ZrMo2S6 (space group Cm) was studied in PBE+D3(BJ), where its V/N equals 18 Å3/atom.

The (10-10) surface plane of Mg<sub>2</sub>ZnO<sub>3</sub> (space group P-3m1) (7.8 Å film) was studied in PBE (remark: doubtful: the gap is so narrow that the bands may be crossed or inverted), where its calculated direct gap E<sub>g</sub>,dir equals 0.053 eV.

The (11-20) surface plane of RuIr (space group R-3m) (5.4 Å film) was studied in PBEsol, where its calculated VBM–CBM gap equals 0.0 eV.

Within MACE-MPA-0 (machine-learned potential), RbAlGeO<sub>4</sub> (space group P6<sub>3</sub>) is found to have a formation energy from the elements of -2.4 eV atom⁻¹.

C on the N site in willemite-II Si<sub>3</sub>N<sub>4</sub> (1 in 16) was studied in SCAN, where its total spin magnetic moment of the cell equals 1 Bohr magnetons and its max. atomic spin moment m<sub>s</sub> equals 0.385 Bohr magnetons.

Within PBEsol, BaTiO3 (space group Pm) is found to have a cell length a of 3.959 angstrom, a lattice constant b of 3.959 angstrom and a unit-cell parameter c of 4.037 angstrom.

Sc<sub>2</sub>In<sub>2</sub>AlGaN<sub>6</sub> (space group Cm) was studied in PBEsol, where its hole effective mass (harmonic mean over directions) equals 1.040 m0 and its alloy formation enthalpy from the Cm parent compounds ScInAlN<sub>3</sub> and ScInGaN<sub>3</sub> equals 1.031 meV per atom.

Within rev-vdW-DF2, 2H-MoS2 (space group P63/mmc) is found to have a cell length a of 3.168 angstrom and a unit-cell parameter c of 12.34 angstrom. As measured, it has a = 3.16, c = 12.295 Å (hexagonal MoS2 type).

Within PBE, the (110) surface plane of FeCo<sub>4</sub> (space group I4/mmm) (3.5 Å film) is found to have a WF of 4.5 eV.

ScGaO<sub>3</sub> (space group R-3) was studied in PBEsol, where its cell length a equals 5.165 angstrom, its unit-cell parameter c equals 13.82 angstrom, its calculated density equals 5.076 g/cm3, its mean nearest-neighbour (NN) spacing equals 1.969 angstrom and its average distance between Sc and its 6 nearest neighbours equals 2.117 angstrom.

Within PBEsol, Ta<sub>2</sub>Nb<sub>3</sub>P<sub>5</sub> (space group P-6m2) is found to have a cell length a of 3.290 angstrom and a unit-cell parameter c of 16.58 angstrom.

Within MACE-MPA-0 (machine-learned potential), the (11-20) surface of Ca2N (space group R-3m) (7.2 Å film) is found to have a surface formation energy of 0.8 J m-2.

Ta substituting for Ir in IrO2 (space group P42/mnm) (1 in 8) was studied in PBEsol, where its ΔE<sub>sub</sub> equals -5.9 eV.

Within WC, the (110) surface plane of bcc W (6.7 Å film) is found to have an average DOS within approximately ±0.2 eV of the Fermi level of 0.898 states/eV per atom.

The (100) surface plane of CoPtNi<sub>2</sub>Si<sub>4</sub> (space group P2<sub>1</sub>/m) (7.7 Å film) was studied in LDA, where its average DOS within approximately ±0.2 eV of the Fermi level equals 0.455 states/eV per atom.

Within PBEsol, the (10-10) surface plane of TiPdGe (space group P-62m) (3.8 Å film) is found to have a WF of 4.4 eV.

Within rev-vdW-DF2, a two-dimensional crystal of WMoTe<sub>4</sub> is found to have a conduction band minimum below the vacuum level of 3.8 eV.

Within r2SCAN+D3(BJ), a neutral Te vacancy (next to 3 Ga) in InGa3Te2Se2 (space group P3m1) (32-atom cell, from the pure elements) is found to have a formation enthalpy of 2.8 eV.

Within PBE, Pb<sub>2</sub>SnS<sub>2</sub>Se (space group Cm) (remark: doubtful) is found to have a hole effective mass (harmonic mean over directions) of 0.204 m0.

Within r2SCAN, Ga<sub>5</sub>AlSb<sub>4</sub>As<sub>2</sub> (space group C2) is found to have a V/N of 27 Å3/atom.

The (100) surface plane of TiPtSi<sub>2</sub> (space group Pmn2<sub>1</sub>) (4.0 Å film) was studied in PBEsol, where its mean nearest-neighbour (NN) spacing equals 2.443 angstrom, its extent of the slab's atomic coordinates along the surface normal equals 2.266 angstrom and its closest atom–atom distance equals 2.406 angstrom.

Within PBEsol, the (100) surface plane of Ag (space group C2/m) (7.3 Å film) is found to have a calculated VBM–CBM gap of 0.0 eV. When bulk Ag (phase not stated) is measured, the band gap is 0 eV (a metal, no gap).

Within PBEsol, InGaSb<sub>2</sub> (space group P3m1) is found to have a V/N of 31 Å3/atom.

Within PBE+rVV10L, ReO3-type WO<sub>3</sub> is found to have a calculated maximum bandgap in the neighbourhood of the Fermi energy of 0.501 eV and a calculated energy gap between occupied and unoccupied states of 0.501 eV. In the lab, WO3 (γ, monoclinic I) shows a band gap of 2.6 eV (298 K).